Calculated properties

V2MoRu [Fm-3m, no. 225], at 1.5 GPa by DFT-r2SCAN -> a-axis lattice constant 6.034 angstrom, ρ 9.037 g/cc, mean nearest-neighbour distance 2.613 angstrom, shortest bond length from Ru to its first coordination sphere 2.613 angstrom, maximum distance from Ru to its first-shell neighbors 2.613 angstrom, volumetric change -0.576 %
HgAsSe2 [R-3m] by DFT-r2SCAN -> DOS within ~0.2 eV of E_F 0.457 states/eV per atom, average Fermi velocity 7.288 10⁵ m/s
RuCo3Si8 [C2/m, no. 12], at 6 GPa by DFT-PBEsol -> a-axis lattice constant 12.48 angstrom, b-axis length 3.738 angstrom, c 6.583 angstrom, ρ 5.490 g/cc, mean nearest-neighbour distance 2.281 angstrom, shortest bond length from Co to its first coordination sphere 2.257 angstrom
GaB5N3P3 [P3m1] by DFT (LDA) -> DOS within ~0.4 eV of E_F 0.256 states/eV per atom
LaYAl2O6 [R32, no. 155] by SevenNet-0 (machine-learned potential) -> lowest zone-center optical phonon frequency (negative if imaginary) -91.44 cm-1
HfWO4 [Pc, no. 7], +4.5% shear strain between [001] and [010] by DFT-r2SCAN -> ΔE vs. the undeformed cell 8.401 meV atom⁻¹, shear stress τ 5.477 GPa
TiNbCSn [P3m1], at 0.5 GPa by DFT-PBE -> a-axis lattice constant 3.259 angstrom, c 7.901 angstrom, ρ 6.204 g/cc, mean nearest-neighbour distance 2.207 angstrom, average distance from the Ti site to its 3 nearest neighbors 1.983 angstrom
Ga3Al2Sb5 [R3m, no. 160], +3% biaxial strain in the (0001) plane by DFT-PBE -> mean atomic volume 31.5 Å^3/atom
FeCo3Pt2 [P3m1] by PET-OMat-S (machine-learned potential) -> mean atomic volume 12.8 Å^3/atom
WHfSe4, atomically thin sheet by DFT-PBEsol -> DOS within ~0.2 eV of E_F 0.529 states/eV per atom
In2PSb [R-3m, no. 166], +3% biaxial strain in the (0001) plane by LAK -> DOS within ~0.2 eV of E_F 0.475 states/eV per atom, average Fermi velocity 7.364 10⁵ m/s
K2CoI4 [P21/m] by DFT-PBEsol -> a-axis lattice constant 7.534 angstrom, b-axis length 7.912 angstrom, c 9.682 angstrom, ρ 3.919 g/cc, mean nearest-neighbour distance 2.815 angstrom, lattice angle β of the conventional cell 108.8 °
GeSi2O6 [C222, no. 21], +2% uniaxial strain along [001] by DFT-PBE -> a-axis lattice constant 5.160 angstrom, b-axis length 9.049 angstrom, c 5.839 angstrom, ρ 2.738 g/cc, mean nearest-neighbour distance 1.649 angstrom, mean transverse normal strain -0.866 %
SrTi2HfO6 [P4/mmm, no. 123] by DFT-PBEsol -> mean atomic volume 11.3 Å^3/atom
AuSi2N3 [Cmc21, no. 36], +2.4% biaxial strain in the (100) plane, other dimensions held by DFT-r2SCAN -> calculated energy band gap 1.96 eV
Zr2S3Se [P3m1] by DFT (LDA) -> calculated smallest direct gap 0.935 eV
ZrSnTe4, sheet by DFT-PBEsol -> mean nearest-neighbour distance 2.891 angstrom, thickness between the outermost atoms 3.567 angstrom, a-axis lattice constant 3.910 angstrom, b-axis length 7.138 angstrom, average distance from the Te site to its 3 nearest neighbors 2.921 angstrom
AgLiSO4 [P63, no. 173] by HSE06@PBE -> calculated energy band gap 4.52 eV
zinc-blende GaN [F-43m] by DFT-r2SCAN -> energy relative to wurtzite 8.54 meV atom⁻¹
LuRu2Si2 [I4/mmm] by SevenNet-0 (machine-learned potential) -> lowest zone-center optical phonon frequency (negative if imaginary) 67.42 cm-1
CoGe2 [Cmce, no. 64] by DFT-r2SCAN (remark: doubtful: it includes the strain energy of another functional's geometry) -> heat of formation -0.03 eV atom⁻¹
TaGe [F-43m, no. 216] by DFT-PBEsol -> mean atomic volume 24.3 Å^3/atom
δ-TaN by DFT-PBE -> average Fermi velocity 10.04 10⁵ m/s
MgZnSiO4 [C2/m, no. 12], -3% uniaxial strain along [010], other dimensions held by rigid-ion Morse (force field) -> ΔE vs. the undeformed cell 4.739 meV atom⁻¹, uniaxial tensile stress (negative in compression) -5.103 GPa